Simulation summary

r2SCAN+rVV10 gives the reaction O-[C5H13O2Si]* + Ru(EtCp)(dmpd) → O-Ru(EtCp)* + [C5H13O2Si]dmpd (Ru(EtCp)(dmpd) = (2,4-dimethylpentadienyl)(ethylcyclopentadienyl)ruthenium) at a full inhibitor layer of trimethoxy(propyl)silane (bound by Si(nPr)(OMe)3 + H* → SiC5H13O2* + CH4O; 2.8 per nm²), less one molecule per cell, on a-SiO2 with an OH site density of 4.1 sites/nm² (cell footprint 1.45 nm²) (remark: not checked against measurements; a higher saddle may lie on the way; from a constrained structure, not a true saddle; one patch of a glass that a learned potential made; the slab has a lower form) a transition-state energy (relative to the separated reactants) of 2.06 eV and an activation barrier (from the adsorbed state) of 2.98 eV.